PdSe in P42/mmc, (110) surface
functional: r2SCAN meta-GGA
molecular CH4 adsorption energy (DFT, r2SCAN): -0.09 eV

Na26Li2Mg24RhBi25 in P2, (010) surface
functional: r2SCAN meta-GGA
molecular CH4 adsorption energy (DFT, r2SCAN): -0.10 eV

ZrCu4Ag (311) surface in F-43m, #216
functional: r2SCAN meta-GGA
molecular CH4 adsorption energy (DFT, r2SCAN): -0.24 eV

ordered InAs0.5P0.5 (110) surface in I-42d, #122
functional: r2SCAN meta-GGA
molecular CH4 adsorption energy (DFT, r2SCAN): -0.11 eV

Ce3CdAlS7 (10-10) surface in P6_3, #173
functional: r2SCAN meta-GGA
molecular CH4 adsorption energy (DFT, r2SCAN): -0.19 eV

ordered Ga0.875Al0.125Sb (110) surface in F-43m, #216
functional: r2SCAN meta-GGA
molecular CH4 adsorption energy (DFT, r2SCAN): -0.08 eV

Y2RuRh (110) surface in Fm-3m, #225
functional: r2SCAN meta-GGA
molecular CH4 adsorption energy (DFT, r2SCAN): -0.12 eV

Th2Pt2In (201) surface in P4/mbm, #127
functional: r2SCAN meta-GGA
molecular CH4 adsorption energy (DFT, r2SCAN): -0.21 eV